## W3Mo3Al2 in R32, neutral Al-on-Mo antisite, 32-atom cell, from the pure elements
OFR2 results
remark: doubtful: it includes the strain energy of another functional's geometry
ΔEf: 1.02 eV

## In3Ga4As7 in #1, neutral v_{Ga} center (site 4 of 4), 28-atom host supercell, chemical potentials taken from the elemental phases
N12 results
remark: doubtful: it includes the strain energy of another functional's geometry
ΔEf: 3.31 eV